Simulation summary

DFT (r2SCAN) predicts that ScSnIO6 (P312) has a lattice constant a of 5.360 Å, a c lattice constant of 5.137 Å, a crystal density of 5.023 g/cc, a mean NN distance of 1.985 Å, a shortest O–neighbor distance in the first coordination shell of 1.893 Å and a first-shell O bond distance (max.) of 2.111 Å. vdW-DF2 predicts that Sb2OSe2 (Cmc21) has a ΔEf of -0.60 eV atom⁻¹. HSEsol gives HfTi2AlB (P4/mmm) (remark: without LO-TO splitting) a maximum zone-center phonon frequency (no LO-TO splitting) of 731 cm^-1. hybrid DFT (HSE06) gives Mo4Al3 (No. 139) a N(E) within ~0.2 eV of EF of 0.467 states/eV per atom. PET-OMat-S (machine-learned potential) gives Ni2PdSn (No. 123) a Debye characteristic temperature from elastic data of 346.4 K. DFT (r2SCAN) predicts that LiScNiSi (No. 216) (biaxially strained by +2.4% in the (001) plane) (remark: without LO-TO splitting) has a maximum zone-center phonon frequency (no LO-TO splitting) of 442 cm^-1. DFT (PBEsol) gives CdVPd2 (No. 123) a Debye characteristic temperature from elastic data of 351.4 K. LDA (VWN) predicts that Ti3Ru (No. 225) (remark: doubtful: it includes the strain energy of another functional's geometry) has a total energy with respect to the Immm structure of 128.6 meV/atom. MACE-MPA-0 (machine-learned potential) gives Ga2SeTe2 (Cc) a ΔEf of -0.44 eV atom⁻¹. DFT (r2SCAN) gives Zn5S2Se2Te (No. 44) a ΔEf of -0.82 eV atom⁻¹. HISS predicts that Hf2CuIn (No. 123) has a C13 of 111.1 GPa, a C33 of 134.8 GPa, a C44 of 58.64 GPa, a Poisson's ratio (Voigt–Reuss–Hill average) of 0.352, a speed of sound (longitudinal, polycrystalline) of 3.847 km/s and a polycrystalline shear wave velocity of 1.837 km/s. PET-OMat-S (machine-learned potential) predicts that MnIr3 (No. 123) (biaxially strained by +0.75% in the (110) plane) (remark: not the ground state) has an atomic volume of 14.1 A^3/atom. DFT (r2SCAN) predicts that Ga3Al2P2Sb3 (No. 160) (fixed Ga3Al2P2As3 cell) has a calculated VBM–CBM gap of 0.30 eV. DFT-LDA predicts that In2TeS4 (No. 12) (biaxially strained by -0.75% in the (001) plane) has a lowest ω_opt(Γ) (< 0 if imaginary) of 41.89 cm^-1. PET-OMAD-S (machine-learned potential) predicts that HfZrB4 (No. 191) has a C44 of 222.1 GPa, a Poisson's ratio (Voigt–Reuss–Hill average) of 0.146, a speed of sound (longitudinal, polycrystalline) of 7.543 km/s, a polycrystalline shear wave velocity of 4.857 km/s and a Debye characteristic temperature from elastic data of 738.9 K. hybrid DFT (HSE06) gives Rb2ZrCl2I4 (No. 12) (biaxially strained by +1.5% in the (001) plane) (remark: without LO-TO splitting) a maximum zone-center phonon frequency (no LO-TO splitting) of 304 cm^-1. SevenNet-0+D3(BJ) (machine-learned potential) gives La2Pb2S3OCl2 (No. 6) a ΔEf of -1.83 eV atom⁻¹. DFT (r2SCAN) gives TaPSe (No. 71) an atomic volume of 17.5 A^3/atom. DFT (PBEsol) predicts that ZnSe (P63mc) has a lowest ω_opt(Γ) (< 0 if imaginary) of 20.91 cm^-1. vdW-DF-cx predicts that Sc2InAlC (No. 123) has a N(E) within ~0.2 eV of EF of 0.188 states/eV per atom. DFT (PBEsol) predicts that Ir2PtAl4 (No. 166) has a N(E) within ~0.2 eV of EF of 0.257 states/eV per atom, a G_VRH of 92.38 GPa, a VRH Young's modulus of 238.8 GPa, a C11 of 333.5 GPa, a C12 of 130.4 GPa and a C13 of 126.7 GPa. hybrid DFT (HSE06) predicts that MgTe (Fm-3m) (remark: doubtful: it includes the strain energy of another functional's geometry) has an energy relative to zinc blende of 73.60 meV/atom. rVV10 predicts that NbBrCl (No. 156) (fixed VBrCl cell) (remark: doubtful: a missing or small moment may come from starting with too little spin, or none; without LO-TO splitting) has a maximum zone-center phonon frequency (no LO-TO splitting) of 243 cm^-1. DFT (r2SCAN) gives RhNiHg2 (No. 123) a crystal density of 14.58 g/cc, a mean NN distance of 2.752 Å, a lattice constant a of 4.445 Å, a c lattice constant of 3.244 Å and a ⟨d⟩ from the Hg site to its 8 NNs of 2.752 Å. HSE06+D3(BJ) gives InSnS3 (No. 162) a me* of 0.18 m₀. DFT (PBEsol) predicts that SrCoSi (No. 129) has a N(E) within ~0.2 eV of EF of 0.559 states/eV per atom, a G_VRH of 30.19 GPa, a VRH Young's modulus of 72.52 GPa, a C11 of 126.7 GPa, a C12 of 29.22 GPa and a C13 of 21.04 GPa. DFT-LDA predicts that InGeS3 (No. 12) (biaxially strained by -1% in the (001) plane) has a calculated minimum direct band gap of 0.975 eV. MACE-MPA-0 (machine-learned potential) gives Ti3W3Ge2Si (No. 189) a C44 of 103.4 GPa, a highest Γ-point phonon frequency of the simulation cell of 489.8 cm^-1, a Poisson's ratio (Voigt–Reuss–Hill average) of 0.307, a speed of sound (longitudinal, polycrystalline) of 5.604 km/s, a polycrystalline shear wave velocity of 2.960 km/s and a Debye characteristic temperature from elastic data of 394.8 K. AM05 gives tetragonal rutile VO2 (at p = 4.5 GPa) a N(E) within ~0.2 eV of EF of 0.525 states/eV per atom, a spin polarisation near the Fermi level of 70.57 % and a highest spin moment of any atom of 0.985 μ_B. DFT-LDA gives Ta3W2Nb (P4/mmm) a calculated VBM–CBM gap of 0.00 eV. r2SCAN+D3(BJ) predicts that ZrSnPtS6 (No. 156) (+2.25% shear, axes [11-20] and [1-100]) has a calculated minimum direct band gap of 1.479 eV. DFT (r2SCAN) predicts that ScYN2 (P2/m) has a ΔEf of -2.06 eV atom⁻¹.